First-principles data

pristine Ru(0001), reaction Ru(EtCp)2 → C14H17Ru* + H* (by C-H scission; Ru(EtCp)2 = bis(ethylcyclopentadienyl)ruthenium) at a full inhibitor layer of pentanenitrile (bound by BuCN → C5H8N* + ½ H2; 2.5 per nm²), less one molecule per cell,, 1.57 nm² supercell, gas pressure 10 Pa by transition-state theory on optB88-vdW//r2SCAN+rVV10 (remark: not checked against measurements; with estimated vibrations) -> activation energy of the reaction from the adsorbed state, from the local Arrhenius slope at 250 °C 0.93 eV, log10[k(250 °C)/s⁻¹] for the adsorbed precursor state reacting 4.1, common logarithm of the rate coefficient for the reverse process (per second) at 250 °C 6.3, decadic logarithm of the reaction probability per incident molecule at 250 °C -1.7
(0001) face of beta-Si3N4 carrying 6.0 NH2 and 6.0 NH groups per square nanometer, etch step (*N)2(*NH)TiF + HF(g) + H2O(g) → (*N)2TiF2···*NH2 + H2O(g) (HF adding across the Ti-N back bond (to *NH), with H2O as the proton's relay; Ti in place of the reacting Si atom), simulation box with 1.50 nm² in-plane area by transition-state theory on HSE06-D3(BJ)//r2SCAN+rVV10 (remark: r2SCAN+rVV10 missed its lab check on barriers; a lower path may exist) -> log10 of the rate constant in s⁻¹ for reaction from the adsorbed state at 25 °C -1.6, log10 of the rate constant in s⁻¹ for reaction from the adsorbed state at 250 °C 4.4, log10 of the rate constant in s⁻¹ for reaction from the adsorbed state at 600 °C 7.6